Simulation summary

HgCaSr₄ in P4/mmm, tetragonal by r2SCAN => second-order elastic constant C33 22.89 GPa, second-order elastic constant C44 10.17 GPa, Poisson's ratio νH in the Hill approximation 0.288, isotropic aggregate VP 2.764 km/s, vt (polycrystal) 1.508 km/s, Debye temperature ΘD from the average sound velocity 140.3 K